Task: estimate the a mean-field microkinetic model on r²SCAN+rVV10//rev-vdW-DF2 (worse than guessing on published processes) result for thermal ALD of Ir on Ir(211) from Ir(acac)(CO)2, then CH3OH (doses: 10 Pa for 2 s then 100 Pa for 10 s, with 5 s purges, acac: acetylacetonate) (remark: this model missed its lab check; every site acts as a step edge in the model; the precursor already loosens a ligand as it lands; the model has no sink for the precursor's carbon, so any that stays limits growth; no growth of Ir, with solid C favoured; that may be false, as this functional puts deposition too far uphill).
Answer: net Ir growth per cycle (200 °C) 0.00 atoms/nm², net Ir growth per cycle (300 °C) 0.013 atoms/nm² and net Ir growth per cycle (400 °C) 0.12 atoms/nm²

Q: What does binary-encounter-Bethe (BEB) theory on Hartree-Fock orbitals with an ωB97M-V threshold give for gaseous Mo(Me-amd) (name: (N,N'-dimethylacetamidinato)molybdenum) (remark: not checked against measurements; Hartree-Fock's electronic state may differ from DFT's)?
A: The peak total electron-impact ionization cross section is 19.7 Å² and the electron energy at the peak of the ionization cross section is 72 eV.

Task: estimate the ωB97X-D3(BJ) result for the transition state of the gas-phase reaction SiCl(CH3)3 + Si(OCH3)(OSiH3)3 → Si(CH3)3(OSi(OSiH3)3) + CH3Cl (singlet path, step 2 of 2; second reactant: a molecular model of a methoxy group; surface modeled: silica).
Answer: magnitude of the imaginary frequency 573 cm-1, Cl-Si distance (additional bond between the two reactants) 3.12 Å, Cl-Si Mayer bond order (additional bond between the two reactants) 0.13 and total Hirshfeld charge on the first reactant's atoms -0.05 e

Task: estimate the ωB97X-D3(BJ) result for the insertion SiH3N(CH3)2(g) + SiF2(g) → CH3N(CH3)SiH2SiHF2(g).
Answer: Hirshfeld charge on the less positive Si at the reaction site in the product 0.28 e and Hirshfeld charge on the more positive Si at the reaction site in the product 0.40 e

Task: estimate the RPBE ΔSCF on r²SCAN+rVV10 geometries result for an F atom (bonded to Mo, and to 2 W of the surface) of intact adsorbed MoF6 on adsorbate-free W(110) (at a coverage of 0.88/nm²) (remark: not checked against measurements; partly dissociated, with a bond stretched by over 18%; at best metastable, as a reacted form is lower).
Answer: core-level F 1s binding-energy shift (relative to F bonded to Mo in gaseous MoF6, after adding the adsorbate-free surface's work function) -3.40 eV

Task: estimate the r²SCAN+rVV10 result for polar orthorhombic (Pca21) Hf0.5Zr0.5O2 with La on 3.12% of the cation sites, Y on 3.12% of the cation sites and compensating vacancies on 1.56% of the O sites (stress-free, one quasi-random Hf15Zr15LaYO63 cell).
Answer: mean Born effective charge of La 4.24 e, mean Born effective charge of Hf 5.23 e, mean Born effective charge of Zr 5.30 e, mean Born effective charge of Y 4.01 e and mean Born effective charge of O -2.64 e

Task: estimate the LDA result for ZrO2 + 6.25 at.% B (cation basis), orthorhombic Pbca, antipolar, with 1.56% of O sites empty to balance the dopant charge (0 GPa, Zr30B2O63 quasirandom supercell, single configuration) (remark: not checked against measurements).
Answer: energy relative to the polar Pca21 phase -3.9 meV per formula unit

Task: estimate the HSE06 on r²SCAN+rVV10 geometries result for a free-standing Hf0.5Zr0.5O2 slab (parent phase: polar orthorhombic Pca21, orientation: (001), cation layers: 4) (polar axis along c, alternating Hf/Zr layers, substitution of 2 F for one O, 2 per face per 26 Å² cell, face polarity labels taken from the as-cut slab) (remark: not checked against measurements; the film left that phase as it relaxed, and what it became depends on the search).
Answer: excess energy per surface area (mean of both faces, relative to the crystal and free HF and H2O at 0 K) -1.507 J/m², energy relative to the bulk monoclinic (P21/c) phase and free HF and H2O at 0 K -554.9 meV per cation and vacuum level at the polarization's positive face minus that at its negative face 0.00 eV